Calculated properties

| formula | case | functional | remark | ¹¹⁵In NMR quadrupolar coupling parameter C_Q [MHz] |
|---|---|---|---|---|
| InGaZnO4 in the amorphous state | In atom (bonded to 6 O; 3.62 Å from the defect) at an O vacancy holding one H (charge +1; as H on metal; the missing O was bonded to 2 Ga and 1 Zn; nearest metals Ga at 1.8 Å, Zn at 2.0 Å, Ga at 2.8 Å, Zn at 3.2 Å and In at 3.3 Å) | HSE06 on r2SCAN geometries | such values missed their lab check, which had only other elements; a learned potential made the glass | -251 |